GGA-PBE predicts that Te substituting for Sb (next to 2 Ga and 2 In) in InGaSb2 (P1) (1 in 18) (remark: doubtful: it includes the strain energy of another functional's geometry) has a substitution energy E_sub of -0.31 eV. HSE06@PBE gives a sheet of In2SeS (Pm) (2 layers) a calculated lowest direct band-gap energy E_dir of 1.954 eV. PET-OMat-S (machine-learned potential) predicts that Mg₂NiZnSn₂ (R3m) has a lowest zone-center optical phonon frequency (negative if imaginary) of 69.22 cm-1. r²SCAN gives a N-on-O substitution (NO) (site 1 of 2) in Mg₂SiO₄ (P3̄m1) (sublattice concentration 1/24) a cell parameter a of 5.938 angstrom, a cell length c of 4.811 angstrom, a ⟨dNN⟩ at the dopant site of 1.677 angstrom and a relative change in mean atomic volume of 0.671 %. GGA-PBE predicts that CuPt-ordered Ga₀.₅Al₀.₅As(112̄0) surface (film 10.2 angstroms in thickness) has an IP of 5.14 eV. GGA-PBE predicts that Sc₂AlN₃ (P3̄m1) has an atomic volume of 10.5 Å³ per atom. GGA-PBEsol predicts that wurtzite Si₀.₅Ge₀.₅(101̄0) surface (film thickness: 10.2 Å, termination: H) has a γ (relative to bulk and molecular H₂) of 0.265 J/m2. GGA-PBE predicts that the (11-20) surface of PTaC2 (R3m) (15.2 Å film) (remark: doubtful: the cells may differ in a second way, such as a distortion that only some of them made, so their differences needn't come from the stated change) has a N(E) within ~0.2 eV of EF of 0.481 states/eV per atom. HSE gives a 2D sheet of Pt₃Se₂S₄ a calculated electronic band gap of 2.33 eV. GGA-PBE predicts that Cs₂KScH₆ (Fm3̄m) has a ΔHf of -0.30 eV atom⁻¹. GGA-PBE gives a neutral vacancy on the Ta sublattice (VTa) (site 1 of 3) in ordered Ta₁.₅Nb₀.₅TiC₃ (Pm) (24-atom supercell) a N(E) within ~0.4 eV of EF of 0.252 states/eV per atom. SevenNet-l3i5 (machine-learned potential) gives PtNiGeSi (P2₁/m) a B0 of 144 GPa. PBE+D3(BJ) predicts that a neutral vacancy on the Mg sublattice (VMg) in MgZn₂Te₃ (Imm2) (relative to the pure elements, supercell of 30 atoms) (remark: doubtful: it includes the strain energy of another functional's geometry) has a defect formation energy of 3.24 eV. SevenNet-0 (machine-learned potential) gives hcp Cu(0001) surface (film 4.1 angstroms in thickness) a surface formation energy of 1.30 J/m2. When Cu (Fm-3m) is measured, the mean surface energy is 1.78 J/m². rSCAN gives a Nb-on-Ta substitution (NbTa) in C15 TaCo₂ (sublattice concentration 1/8) a N(E) within ~0.4 eV of EF of 1.000 states/eV per atom, a spin polarisation in the vicinity of the Fermi level of 0.69 % and a maximum spin magnetic moment on a single atom of 1.413 μB. r²SCAN gives the (100) surface of LaIrSi3 (I4mm) (4.3 Å film) (remark: doubtful: it includes the strain energy of another functional's geometry) a surface formation energy of 1.40 J/m2. DFT-LDA gives a neutral Mg vacancy (site 1 of 2) in Mg3Zn2O5 (R-3m) (40-atom cell) (remark: doubtful: the moment doesn't fit the electron count, so bands are partly filled on this k-mesh) a net spin magnetic moment per cell of 0.555 μB and a maximum spin magnetic moment on a single atom of 0.125 μB. r²SCAN predicts that a neutral vacancy on the Al sublattice (VAl) in B2 IrAl (Pm3̄m) (64-atom supercell) (remark: doubtful) has a N(E) within ~0.4 eV of EF of 0.132 states/eV per atom. GGA-PBE gives a neutral Al-on-C antisite in Ti2AlC MAX phase (P63/mmc) (32-atom cell) a mean outward displacement of first-shell atoms from the defect site of 0.255 angstrom and a maximum host-atom displacement Δr_max of 0.256 angstrom. MACE-MPA-0 (machine-learned potential) predicts that ordered Mg₀.₅Cd₀.₅Ga₂O₄ (R3m) has an atomic volume of 11.3 Å³ per atom. r2SCAN+D3(BJ) gives ordered NbW₀.₅Mo₀.₅S₄ (Pmm2) a ΔHf of -1.14 eV atom⁻¹. HSE06@PBE gives zincblende InP(110) surface (F4̄3m) (film 4.2 angstroms in thickness) a calculated electronic band gap of 2.38 eV. Experiment gives bulk InP (sphalerite, F-43m) a band gap of 1.35 eV (at Γ). GGA-PBEsol gives GaAl4P5 (I-4) (remark: doubtful) a conduction-band effective mass of 0.33 m_0. GGA-PBEsol gives SrZnNF(100) surface (P4/nmm) (film 5.5 angstroms in thickness) an IP of 3.55 eV.